Calculated properties

| Formula | Space group | Case | Functional | Remark | Result |
|---|---|---|---|---|---|
| BaCoTe2O8 | C2/m | (100) surface, 4.2 Å film | PBEsol | - | work function 6.1 eV |
| La₈Sn₅Te | I4̄ | V_Sn[0] (site 2 of 2), pure-element reservoirs, 28-atom supercell | HSE06 | doubtful: it includes the strain energy of another functional's geometry | formation energy 3.3 eV |
| CaLaCo4 | F-43m | - | PBEsol | - | density of states within about 0.4 eV of the Fermi level 1.366 states/eV per atom; spin polarisation near the Fermi level -50.58 %; largest spin moment on one atom 0.865 μB |
| TaIrZn₂ | F4̄3m | Al_Zn (next to 4 Ir and 4 Zn), 1 in every 16 substituted | r2SCAN+rVV10 | doubtful: the moment doesn't fit the electron count, so bands are partly filled on this k-mesh | net spin moment of the cell 0.583 μB; largest spin moment on one atom 0.055 μB |
| Pu₂Ni₂Sn(100) surface | P4/mbm | 7.0 Å thick film | LDA | not the ground state | work function 3.2 eV |
| Zr₄OsRu₃Fe₄Sn₄ | P4̄3m | - | AM05 | doubtful: it includes the strain energy of another functional's geometry | energy of mixing from ZrRuFeSn and ZrOsFeSn in the P-43m structure 0.610 meV/atom |
| Zr2Se3Te | - | neutral Se-on-Te antisite in a sheet, 36-atom cell, from the pure elements | PBEsol | - | formation energy -0.7 eV |
| YPt3Ni2 | P6/mmm | neutral Ni vacancy, 36-atom cell | PBEsol | - | density of states within about 0.4 eV of the Fermi level 0.875 states/eV per atom |